{"formula": "bare W(110)", "case": "reaction MoF6 → MoF5* + F* at a full inhibitor layer of ethanol (bound by EtOH → C2H5O* + ½ H2; 6.7 per nm²), 1.48 nm² cell", "xc": "r2SCAN+rVV10", "remark": "not checked against measurements; from a constrained structure, not a true saddle; the top may be a constrained point on the way into the layer", "transition-state energy (relative to the separated reactants) [eV]": -1.25, "shift of the transition-state energy by the inhibitor (inhibited less uninhibited surface, each at its best site) [eV]": 2.00}